DFT results

- aminated monoclinic HfO2(001), with 3.8 bridging NH2 and 3.8 bridging OH per nm², reaction MoO2Cl2 → MoO2Cl(H)* + Cl* (addition of the surface's O-H to its oxo ligand, with what it took from the surface in brackets, in which further bonds part too), 1.06 nm² cell: r2SCAN+rVV10 (remark: this method missed its lab check on barriers; a lower path may exist; the saddle may be that of another motion; the slab has a lower form) activation barrier relative to the adsorbed state 1.23 eV, saddle-point energy relative to the isolated reactants -0.69 eV
- TiN(111), with a full layer of O in the places of the next N, and H on one O in three, carrying the product of O-H* + CoCp2 → O-Co(C5H5)* + CpH, reaction Co(C5H5)* + H2 → CoH* + CpH, slab cell with a surface area of 0.93 nm²: r2SCAN+rVV10 (remark: not checked against measurements; the precursor's own reaction is doubtful; the reference surface isn't in its lowest form) activation barrier relative to the adsorbed state 0.69 eV, saddle-point energy relative to the isolated reactants 0.60 eV, largest step barrier relative to a minimum on the path 0.82 eV, ΔE$_{rxn}$ (separated reactants → adsorbed products) 0.36 eV, ΔE$_{rxn}$ (separated reactants → separated products) 1.64 eV, ΔE$_{r}$ for non-interacting reactants going to non-interacting products, with the surface annealed 1.39 eV